Simulation summary

hexagonal BN, Sb atom occupying a B lattice site (Sb_B), in the growth that favours it most by r2SCAN+rVV10 with HSE06 band edges -> formation energy with the Fermi level at midgap 4.78 eV
bulk 2H-S2W, interstitial Cl (Cl_i) diffusion, singly negative by hybrid DFT (HSE06) (remark: r2SCAN's barrier changed by -0.32 eV from the smaller supercell to the larger, so it may not be converged in the cell's size) -> migration energy in the (0 0 1) plane 1.50 eV
ordered ferroelectric Hf0.5Zr0.5O2, interstitial Co (Co_i) diffusion, net charge 0, unpaired electrons: 1 by hybrid DFT (HSE06) -> migration energy along [1 0 0] 1.67 eV
Br6CrIn (C2) by r2SCAN+U+rVV10 -> layer thickness z_max − z_min from atomic coordinates 2.98 Å, interlayer d-spacing of the bulk 6.21 Å, shortest interlayer contact 3.81 Å
Co5Pt7 (Cm), (31-3) surface, ending in Co5Pt7 over Co5Pt7 by DFT (r2SCAN) -> average surface energy 1.77 J/m^2, mean tensile surface stress averaged over in-plane directions 2.8 N/m
Bi2S6SnSr (R3), (10-11)-oriented surface, a half layer of S termination above Sn, from the bulk band edges by hybrid DFT (HSE06) -> electron affinity χ 4.57 eV
Mg3BiN (Pm-3m), Mg vacancy by r2SCAN with HSE06 band edges -> ε(0/-) − Ev 0.01 eV, Ec − ε(0/-) 1.25 eV, ε(-/2-) − Ev 0.03 eV, Ec − ε(-/2-) 1.23 eV
BBi3O9Te (P63), (11-20)-oriented surface, Bi termination above Bi and 2 O by DFT (r2SCAN) -> specific surface energy 0.68 J/m^2
3R delafossite CuO2Y, O vacancy (V_O) by r2SCAN with HSE06 band edges (remark: further charges may be stable) -> unpaired-spin count for q = +2 0.00, unpaired-spin count for q = +1 1, unpaired-spin count for q = 0 0.00
Bi6O15P2Zn (C2), Al atom occupying a Zn lattice site (Al_Zn), in the growth that favours it most by r2SCAN with HSE06 band edges -> formation energy in the +1 charge state with the Fermi level at the valence band maximum -2.86 eV, formation energy in the -1 charge state with the Fermi level at the valence band maximum 5.09 eV
Co3IrZr2 (R-3m), (10-11)-oriented surface, a half layer of Co termination above Zr by DFT (r2SCAN) -> mean of the two principal surface stresses (tension positive) 3.9 N/m
Cu2S4SiZn (Pmn21) by DFT (r2SCAN) -> calculated Eg (direct) 1.79 eV; vs lab value: smallest direct gap = 3.32 eV (wurtz-stannite, 300 K)
CdCu2GeS3Se (Cm), (11-2)-oriented surface, Se termination above Ge, from the bulk band edges by hybrid DFT (HSE06) -> electron affinity χ 4.27 eV
Hf3NTa (Pm-3m), (111)-oriented surface, a half layer of N termination above Hf3Ta by DFT (r2SCAN) -> work function 4.49 eV
CdMoTeO6 (P-421m) by hybrid DFT (HSE06) -> calculated band gap of the monolayer 4.44 eV
AlCa3P3 (Pnma), Al interstitial (Al_i) by r2SCAN with HSE06 band edges -> unpaired-spin count for q = +3 0.00, unpaired-spin count for q = +2 1, unpaired-spin count for q = +1 0.00